DFT results

compound & space group & case & theory & result \\
\hline
AuCuSnBi & P3m1 & - & DFT-PBE & cell parameter a 4.449 Å; lattice constant c 5.353 Å \\
Al3BP4 & P-43m & - & DFT-r2SCAN & atomic volume 18.1 Å^3/atom \\
W3GeSi5 & Fmm2 & (010) surface, 13.7 Å film & DFT-PBEsol & electron work function 4.44 eV \\
Mg3Cd3Te5S & P31m & - & DFT (LDA) & electron effective mass 0.11 m_e \\